At the DFT-LDA level, an antiparallel CdCl2 bilayer at the midpoint of the sliding path from AbC AcB to AbC BaC (sites lettered from the bottom, anions in capitals) (remark: not checked against measurements) shows an energy relative to AbC AcB stacking of 12.14 meV per unit cell and an interlayer spacing between the facing atomic planes of 2.977 Å.

According to rev-vdW-DF2, the elementary step CH2C* + * → CH2* + C* on Ir(100) (remark: not checked against measurements) has a reaction energy (each species adsorbed separately) of -0.11 eV.